{"compound": "atomic Ta on single-layer graphene (isolated adatom)", "method": "PBEsol", "remark": "the same calculation in r2SCAN+rVV10 missed its lab check on metal adatoms", "adatom binding energy relative to the free atom (negative = bound) [eV]": -2.197}
{"compound": "(Ca + Ta)-doped rutile TiO2 (8-f.u. cell, Ti sites substituted with 1 Ca and 2 Ta)", "system": "most stable configuration found, cell and ions fully relaxed, Cm symmetry", "method": "r2SCAN+rVV10", "remark": "not checked against measurements", "CN_eff(Ta)": 5.8, "maximum tantalum offset with respect to its site in the ideal structure [Å]": 0.06, "average Ca–ligand bond length [Å]": 2.218, "shortest Ca–ligand distance [Å]": 2.166, "CN_eff(Ca)": 5.9, "maximum calcium offset with respect to its site in the ideal structure [Å]": 0.04}
{"compound": "F-terminated Si(100)-(2×1) (one F per dimer atom)", "system": "Cl atom (bonded to Si of the surface) of reacted SiHCl3 (split into Cl2FHSi (with F from the slab, with no bond to the surface) and Cl (on Si)), θ = 0.85 nm⁻²", "method": "PBEsol ΔSCF on r2SCAN+rVV10 geometries", "remark": "not checked against measurements; other products may be lower", "ΔBE(Cl 2p3/2) vs. Cl bonded to Si in SiHCl3(g) [eV]": -1.57}
{"compound": "amorphous Si3N4 with 4.3 NH2 and 4.3 NH per nm²", "system": "reaction Mo(PhEt)2 → Mo(PhEt)* + PhEt (Mo(PhEt)2 = bis(ethylbenzene)molybdenum), 1.16 nm² cell, gas at 10 Pa", "method": "transition-state theory on rev-vdW-DF2//r2SCAN+rVV10", "remark": "this method missed its lab check on sticking probabilities; a lower path may exist; a structure isn't fully relaxed; an upper limit; crowded by its periodic images; from a constrained structure, not a true saddle; its edge-sharing tetrahedra may be unusually reactive; one patch of a glass that a learned potential made; the slab has a lower form; with estimated vibrations", "log10 of net reaction events per site per second at 150 °C, disregarding competing reactions": -15.1, "log10 of net reaction events per site per second at 250 °C, disregarding competing reactions": -12.8, "log10 of net reaction events per site per second at 350 °C, disregarding competing reactions": -11.2, "log10 of net reaction events per site per second at 450 °C, disregarding competing reactions": -10.0}
{"compound": "amorphous Al2O3 with a surface fluorine density of 7.2 nm⁻²", "system": "surface Al atom (bonded to F and 3 O; 1.6 Å below the adsorbate-free surface's top heavy atom) beside intact adsorbed H2O, θ = 0.90 nm⁻²", "method": "HSE06 ΔSCF on r2SCAN+rVV10 geometries", "remark": "its lab check passed, but had no case like this; one small patch, and a learned potential made the glass; the surface is metastable, as it has a lower form; its calibration, in a metal, may not carry over; a bond of the surface opens", "Al 2p3/2 XPS binding energy referred to the vacuum level of the surface before adsorption and calibrated to a single measured peak [eV]": 81.09}
{"compound": "reaction Mo((CH3)3CN)2(N(CH3)2)2* → Mo(CH3C(CH2)(CH3)N)((CH3)3CN)(N(CH3)2)2* + H* on Mo(111)", "method": "rev-vdW-DF2", "remark": "this method puts whole depositions too far uphill", "reaction energy with each species adsorbed separately [eV]": -0.27}
{"compound": "amorphous InGaZnO4 (cooled at 270 K/ps)", "system": "O atom (bonded to 1 In and 2 Ga; to 1 In, 2 Ga and 1 Zn without the defect; 1.71 Å from the defect) at interstitial H (charge -1; as a hydroxyl; nearest metals Zn at 2.1 Å, Ga at 2.3 Å, Ga at 2.5 Å, In at 2.9 Å and In at 3.2 Å)", "method": "HSE06 on r2SCAN geometries", "remark": "such values missed their lab check; a learned potential made the glass; metals trap two of the electrons, and in HSE06 such forms are almost never as stable as charge +1; includes a lasting rearrangement of the glass; the sign means little, as η is near 1", "¹⁷O quadrupole coupling constant (C_Q) [MHz]": -3.95}
{"compound": "aqueous [CeF6]³⁻", "system": "octahedral, doublet", "method": "ωB97M-V/SMD//B3LYP-D4 with no outer waters", "IAO partial charge of Ce [e]": 1.23, "mean IAO charge of the coordinated fluorine atoms [e]": -0.71, "Ce spin population": 1.02}
{"compound": "zinc-blende GaAs", "system": "point defect Si_{i}, defects of charge +2 at 1 × 10²⁰ cm⁻³, no scattering by free electrons or holes", "method": "r2SCAN + T-matrix and Boltzmann transport", "remark": "this method missed its lab check on dopants that give free carriers; the defect's scattering is probably a little low", "⟨τph-def⁻¹⟩ at 0.5 THz (IFC perturbation only) [ns⁻¹]": 0.0082, "⟨τph-def⁻¹⟩ at 1 THz (IFC perturbation only) [ns⁻¹]": 0.15, "⟨τph-def⁻¹⟩ at 1.5 THz (IFC perturbation only) [ns⁻¹]": 1.9, "⟨τph-def⁻¹⟩ at 2 THz (IFC perturbation only) [ns⁻¹]": 27, "⟨τph-def⁻¹⟩ at 3 THz (IFC perturbation only) [ns⁻¹]": 68, "⟨τph-def⁻¹⟩ at 4 THz (IFC perturbation only) [ns⁻¹]": 350}
{"compound": "hydroxylated monoclinic ZrO2(-111), with 4.5 bridging OH per nm²", "system": "surface Zr atom (bonded to 6 O, and to O of the adsorbate; 1.7 Å below the adsorbate-free surface's top heavy atom; one of 2 alike) beside the adsorbed product of the step OH* + CF3COOH → O2CCF3* + H2O, coverage 0.75 per nm²", "method": "HSE06 ΔSCF on r2SCAN+rVV10 geometries", "remark": "its lab check passed, but had no case like this; its calibration, in a metal, may not carry over; the product may have lower forms; less sure for a transition metal in a compound", "Zr 3d5/2 XPS binding energy referred to the vacuum level of the surface before adsorption and calibrated to a single measured peak [eV]": 186.28}
{"compound": "interstitial N at the coincidence interface of B20 CoSi(001) with TiN(001)", "system": "interfacial solute density of one atom per 0.77 nm², 4:9 surface cells in coincidence at 0°, TiN side strained by -2.4% and -2.4%", "method": "r2SCAN", "remark": "this method missed its lab check; an idealized interface, with no sites tried inside the TiN; the host has moments that may be an artifact; the interface was relaxed in a higher electronic state", "effect of solute on work of separation, per solute atom, Rice-Wang (positive = cohesion-enhancing, negative = embrittling), CoSi-side fracture surface carrying the solute [eV]": 0.03, "change in interfacial work of separation ΔW_sep per area, solute on the CoSi side after fracture [J/m2]": 0.01}
{"compound": "amorphous multicomponent oxide with In, Ga and Zn cations in a mole ratio of 1:3:2", "system": "O atom (bonded to 2 In and 2 Ga; 3.36 Å from the defect) at an O vacancy (charge +2; the missing O was bonded to 3 Ga; nearest metals Ga at 1.9 Å, Ga at 1.9 Å, Ga at 2.4 Å, Zn at 2.7 Å and Zn at 3.1 Å)", "method": "LAK on r2SCAN geometries", "remark": "such values missed their lab check; a learned potential made the glass", "¹⁷O quadrupole coupling constant (C_Q) [MHz]": 2.26}
{"compound": "first intermediate in the aqueous cleavage of the Si-O bond of Si(OH)3-OTi(OH)3 (a cluster model of a silicate of Ti) by HF with H3O⁺", "system": "3 further explicit waters, etchant at 1 mol/L, its parts already together, associative path; at this point: adduct", "method": "ωB97M-V/SMD//B3LYP-D4", "Si–O(leaving group) Wiberg bond index": 0.53, "central Si atomic charge (IAO) [e]": 1.92, "charge of the departing O atom in the intrinsic atomic orbital basis [e]": -0.74, "Wiberg bond order of the new Si–F bond": 0.49}
{"compound": "adsorbate-free W(110)", "system": "S atom (in C2H5S; bonded to C, and to 3 W of the surface) of the adsorbed product of the step EtSH → SEt* + H* (EtSH dissociates at a bond to H), θ = 0.88 nm⁻²", "method": "r2SCAN+rVV10", "remark": "the product may have lower forms", "S-C bond distance [Å]": 1.85, "min. S-W bond length (to surface) [Å]": 2.42, "d_max(S–W_surf) [Å]": 2.43, "height above the topmost non-hydrogen atom of the adsorbate-free surface [Å]": 1.8}
{"compound": "Ba-doped antipolar orthorhombic Pbca ZrO2 with 3.12% Ba on the cation sites and 1.56% charge-compensating O vacancies on the O sites", "system": "epitaxial constraint: polar phase (111), biaxial strain +1%, orientation of lowest energy for this phase, 1 SQS, Zr31BaO63", "method": "r2SCAN", "remark": "not checked against measurements", "shortest pseudocubic lattice parameter [Å]": 5.088, "bpc (apc ≤ bpc ≤ cpc) [Å]": 5.150, "longest pseudocubic lattice parameter [Å]": 5.321}
{"compound": "pseudomorphic Ni overlayer on clean TaC(100)", "method": "r2SCAN+rVV10", "remark": "this method missed its lab check on wetting", "formation energy per atom of monolayer 1 relative to the unstrained bulk metal (negative = wetting) [eV]": 0.85, "energy per atom to add ML 2, referenced to strain-free bulk metal [eV]": 0.02, "energy per atom to add ML 3, referenced to strain-free bulk metal [eV]": 0.19, "change in surface free energy from the first ML at 0 K, with the metal chemical potential set to the bulk metal [J/m2]": 1.38, "energy released per atom on forming the first monolayer from free gas-phase atoms (positive if exothermic) [eV]": 3.99}